α-cristobalite SiO2(101) with 4.9 single silanols per nm², band of the O-H stretch of weakly hydrogen-bonded OH bonded to Si (the lower in wavenumber of 2 such; 2 modes per cell) at the reacting site before the step Mo(CO)6 → Mo(CO)5* + CO, 1.6 nm² cell
functional: PBEsol
remark: such values missed their lab check in r2SCAN+rVV10
harmonic band position averaged over modes with intensities as weights: 3492 1/cm